According to r2SCAN meta-GGA, Ni₂B (C2/m, #12) has a second-order elastic constant C11 of 333 GPa, a second-order elastic constant C12 of 203 GPa, a second-order elastic constant C13 of 152 GPa, a second-order elastic constant C22 of 320 GPa, a second-order elastic constant C23 of 176 GPa and a second-order elastic constant C33 of 398 GPa.

According to r2SCAN+rVV10, Mg₂RbCs₃Cl₈ (P3̄m1, #164) has an absolute value of the nuclear quadrupole coupling constant of magnesium of 5.56 MHz and a highest ν_NQR(Mg) of 1.67 MHz.

According to r2SCAN+rVV10, AlAgGeTe₄ (I4̄, #82) has a B/G of 1.88, a longitudinal wave speed c_L of 3.24 km/s, a shear-wave speed c_s of 1.81 km/s, a mean sound speed of 2.01 km/s, a T_Debye of 191 K and a minimum lattice contribution to the thermal conductivity of 0.39 W m-1 K-1.

At the r2SCAN meta-GGA level, Co₃Dy₂Si₅ (C2/c, #15) shows a second-order elastic constant C11 of 290 GPa, a second-order elastic constant C12 of 114 GPa, a second-order elastic constant C13 of 69.9 GPa, a second-order elastic constant C22 of 258 GPa, a second-order elastic constant C23 of 91.2 GPa and a second-order elastic constant C33 of 263 GPa.

At the r2SCAN meta-GGA level, SnNi₂Y₅ (I4/mcm, #140) shows a magnetic moment on the nickel atom of 0.04 Bohr magnetons.

According to r2SCAN+rVV10, C₂H₅CdN₃O₅S (P1̄, #2) has a second-order elastic constant C45 of -6.6 GPa, a second-order elastic constant C46 of -2.1 GPa and a second-order elastic constant C56 of -3.2 GPa.

At the r2SCAN+U level, ZrNpSr₂O₆ (C2/m, #12) shows a volume of 15.0 Å³ per atom.

At the r2SCAN+rVV10 level, BiRa₂I (R3̄m, #166) shows an average Bader charge of Ra of 1.36 e, an average Bader charge of Bi of -1.86 e and an average Bader charge of I of -0.87 e.

At the r2SCAN meta-GGA level, InTi₈ (I4/mmm, #139) shows an E_f of -0.05 eV per atom.

At the r2SCAN + spin-orbit coupling level, Ca₄S₃Cl₂ (C2/m, #12) shows a r2SCAN gap with SOC of 3.35 eV.

At the r2SCAN meta-GGA level, Rh₆Ca₂B (Fm3̄m, #225) shows an EFG tensor eigenvalue V_zz for Ca of 0.00 ×10²¹ V/m², an EFG tensor eigenvalue V_zz for Rh of -6.03 ×10²¹ V/m², a η_Q(Rh) of 0.00 and an EFG tensor eigenvalue V_zz for B of 0.00 ×10²¹ V/m².

At the r2SCAN meta-GGA level, RbH₃FPO₄ (Pna2₁, #33) shows an effective mass of holes in the a direction of 11 m0 and a b-axis hole effective mass of 12 m0.